{"compound": "InAl2P2As", "space_group": "P63mc", "system": "(10-10) surface, 6.9 Å film", "method": "MGGAC", "electron affinity [eV]": 3.9}
{"compound": "monoclinic Cd3ZnSn2O8 (cadmium zinc tin oxide)", "space_group": "Pm, No. 6", "system": "neutral missing O atom (site 3 of 8), 28-atom cell", "method": "hybrid DFT (HSE06)", "calculated largest energy gap near the Fermi level [eV]": 0.860, "calculated HOMO-LUMO energy gap ΔE_HL [eV]": 0.860}